Calculated properties

compound  symmetry  functional  static Kurtz–Perry effective NLO coefficient d_KP [pm/V]  largest zero-frequency second-harmonic coefficient d for co-polarized fields [pm/V]
ZnLi2SiS4  Pmn21  r2SCAN, static, by perturbation theory  2.95  5.73
VAuZnO4  I-4  r2SCAN, static, by perturbation theory  21.53  29.41